DFT results

Calculations on LiNi2IO6 (R3) with DFT-PBEsol yield a calculated smallest valence-to-conduction band gap at the same k-point of 0.367 eV.